Calculated properties

aqueous-phase reaction of H2O with Ge(OH)F₂-GeH₃ (Ge cluster model) that breaks the Ge-Ge bond, model with 3 extra explicit waters, reacting associatively in pure water by ωB97M-V/C-PCM//B3LYP-D4 (remark: this method missed its lab check; in ωB97M-V/SMD it lies below a neighboring minimum, so is no barrier from that side) → ΔG(TS3, H transfer) vs. separated reactants at 25 °C 174.2 kJ/mol
ScF₃(100) (6-fold coordinated site), reaction Sc* + 3 F* + 3 Ga(NMe2)3(g) → Sc vacancy + Sc(NMe2)3(g) + 3 GaF(NMe2)2(g) at a top Sc atom (originally bonded to 6 F), periodic surface cell, 1.62 nm² in area by RPBE//r2SCAN+rVV10 (remark: r2SCAN+rVV10 missed its lab check on which materials etch; includes a rearrangement of the surface; the vacancy's form may be peculiar to r2SCAN+rVV10) → overall reaction energy per atom removed 5.74 eV
bare (0001)-oriented rhenium surface, ordered monolayer of the amine C18H39N (R-NH2 → RNH2*, R = octadecyl) by BEEF-vdW on rev-vdW-DF2 geometries (remark: not checked against measurements; a small difference, which magnifies errors) → grafting energy per additional molecule between grafting densities of 3.81 and 4.36 nm⁻² (negative = favourable) -0.6 eV, grafting energy per additional molecule between grafting densities of 4.36 and 5.08 nm⁻² (negative = favourable) 0.5 eV
cubic AsB (F-43m), Feᵢ defect, q = +1, 3 unpaired spins by HSE06 (remark: its small supercell probably lowers the symmetry; rough, as its electronic state depends on the k-points) → Fe-B bond length (2 nearest B atoms) 2.11 Å, radial force constant k_r between Fe and each of its 2 nearest B neighbours 4.4 eV/Å², Fe–B distance (3rd nearest B atom) 2.14 Å, k_stretch(Fe–B) for the 3rd nearest B 3.6 eV/Å², Fe–B distance (4th nearest B atom) 2.15 Å, k_stretch(Fe–B) for the 4th nearest B 5.6 eV/Å²
bilayer of GaSe-type GaInSe2 (Se-Ga-In-Se from the bottom) on GaSe-type GaInSe2 (Se-In-Ga-Se from the bottom) sliding from AbbA BccB to AbbA CaaC stacking, atomic planes listed from the bottom, A/B/C for anions and a/b/c for cations by LDA (remark: not checked against measurements) → lattice constant a (taken from the isolated layer and kept fixed) 3.823 Å, change in the vacuum-to-vacuum electric potential difference, top minus bottom 60.2 mV, switchable 2D sheet polarization (half the size of the change in dipole per area normal to the plane) 0.267 pC/m, sliding activation barrier E_a 19.51 meV per unit cell, interlayer sliding barrier per unit area 1.541 meV/Å^2, peak interlayer shear stress τ_max 359 MPa
gaseous TeH(NEt2), name: (diethylamido)hydridotellurium by G0W0@ωB97X-D3(BJ)//ωB97X-D3(BJ) (remark: not checked against measurements) → binding energy of occupied level 2 counted down from the HOMO, degenerate levels counted once 8.7 eV, binding energy of occupied level 3 counted down from the HOMO, degenerate levels counted once 10.9 eV, binding energy of occupied level 4 counted down from the HOMO, degenerate levels counted once 12.3 eV, binding energy of occupied level 5 counted down from the HOMO, degenerate levels counted once 12.8 eV, binding energy of occupied level 6 counted down from the HOMO, degenerate levels counted once 13.2 eV, binding energy of occupied level 7 counted down from the HOMO, degenerate levels counted once 13.7 eV
the reaction CH3CH* → CH3* + CH* on Co/Si-terminated CoSi2(110) by RPBE//rev-vdW-DF2 → E_a from the adsorbed reactant 1.99 eV
wurtzite AlN (P6₃mc), O_N-C_N pair, charge +1, spin 1/2, about C1 symmetry, nucleus: N with 4 Al at 1.89 to 1.91 Å, 3.0 Å from the atom with the most spin by PBEsol on HSE06 geometries → isotropic part of the nitrogen-14 hyperfine tensor 5.36 MHz, nitrogen-14 anisotropic hyperfine parameter (A∥ − a)/2 3.96 MHz, ¹⁴N NQCC 0.48 MHz, integrated spin magnetization in the atom's Voronoi volume 0.077 electrons